With r2SCAN meta-GGA, we obtain for RhBi2 in P21/c a crystal density of 11.63 g/cm3, an energy relative to competing phases of -39 meV atom⁻¹, an E_coh per atom of 3.56 eV atom⁻¹ and an electronic DOS g(EF) of 0.17 per eV per atom. In the lab, it shows a density of 11.86 g/cm³ (arsenopyrite, 298 K). With r2SCAN meta-GGA, we obtain for LaIn2 in P6/mmm a crystal density of 7.21 g/cm3, an energy relative to competing phases of 16 meV atom⁻¹, an E_coh per atom of 3.56 eV atom⁻¹ and an electronic DOS g(EF) of 0.54 per eV per atom. With r2SCAN meta-GGA, we obtain for tetragonal Lu4 Se5 in I4/m, No. 87 a crystal density of 8.35 g/cm3, an energy relative to competing phases of 11 meV atom⁻¹, an E_coh per atom of 5.31 eV atom⁻¹ and an electronic DOS g(EF) of 0.31 per eV per atom. Calculations on Li5Pt6P6 in Im-3m with DFT (PBEsol) yield a crystal density of 9.07 g/cm3 and an electronic DOS g(EF) of 0.12 per eV per atom. Calculations on hexagonal antimony pentachloride in P6₃/mmc, No. 194 with r2SCAN+rVV10 yield a crystal density of 2.70 g/cm3, an energy relative to competing phases of 30 meV atom⁻¹ and an E_coh per atom of 2.44 eV atom⁻¹. Calculations on Ba2MgF6 in I4/mmm with r2SCAN meta-GGA yield a crystal density of 5.15 g/cm3, an energy relative to competing phases of 6 meV atom⁻¹ and an E_coh per atom of 5.30 eV atom⁻¹. Calculations on rhombohedral Co1 H6 Na3 in R-3, No. 148 with r2SCAN meta-GGA yield a crystal density of 2.28 g/cm3, an energy relative to competing phases of 20 meV atom⁻¹ and an E_coh per atom of 2.49 eV atom⁻¹. Calculations on tetragonal Cs1 Mg1 Na2 P1 in P4/nmm, No. 129 with r2SCAN+rVV10 yield a crystal density of 2.24 g/cm3, an energy relative to competing phases of 65 meV atom⁻¹, an E_coh per atom of 2.10 eV atom⁻¹ and an electronic DOS g(EF) of 0.19 per eV per atom. Calculations on orthorhombic Ge1 In2 Sr3 in Cmcm, No. 63 with r2SCAN+rVV10 yield a crystal density of 4.72 g/cm3, an energy relative to competing phases of 26 meV atom⁻¹, an E_coh per atom of 3.15 eV atom⁻¹ and an electronic DOS g(EF) of 0.40 per eV per atom. Calculations on rhombohedral Al1 Be1 Cl7 Mg1 in R3, No. 146 with r2SCAN+rVV10 yield a crystal density of 1.79 g/cm3, an energy relative to competing phases of 74 meV atom⁻¹ and an E_coh per atom of 3.71 eV atom⁻¹. With r2SCAN+rVV10, we obtain for triclinic Ba4 N7 in P-1, No. 2 a crystal density of 4.96 g/cm3, an E_coh per atom of 4.54 eV atom⁻¹ and an electronic DOS g(EF) of 0.172 per eV per atom. With r2SCAN+rVV10, we obtain for monoclinic Na1 P3 Si2 in Cc, No. 9 a crystal density of 2.38 g/cm3 and an E_coh per atom of 3.84 eV atom⁻¹. Calculations on tetragonal Lu7 Sb7 Zr3 in P4/nmm, No. 129 with r2SCAN+rVV10 yield a crystal density of 8.88 g/cm3, an energy relative to competing phases of 5 meV atom⁻¹, an E_coh per atom of 5.13 eV atom⁻¹ and an electronic DOS g(EF) of 0.44 per eV per atom. Calculations on Pb2DySbO6 in R-3 with r2SCAN meta-GGA yield a crystal density of 9.16 g/cm3. Calculations on hexagonal palladium hydride in P6₃mc, No. 186 with r2SCAN meta-GGA yield a crystal density of 9.56 g/cm3, an E_coh per atom of 3.31 eV atom⁻¹ and an electronic DOS g(EF) of 0.224 per eV per atom. In experiments on PdH (Fm-3m), the cohesive energy is 3.29 eV per atom. Calculations on β-vanadium(V) oxide in P2₁/m, No. 11 with r2SCAN+rVV10 yield a crystal density of 3.87 g/cm3 and an E_coh per atom of 5.94 eV atom⁻¹. In the lab, V2O5 (orthorhombic, Pmmn) shows a cohesive energy of 5.629 eV per atom (atomization energy at 0 K). In the lab, V2O5 (rhombic, Pmmn) shows a density of 3.357 g/cm³ (291 K).